Calculated properties

Calculations on tetragonal SnGeO₄ (#109) with optB88-vdW yield a formation energy referenced to the P42/mnm phases of GeO₂ and SnO₂ of 44.44 meV atom⁻¹.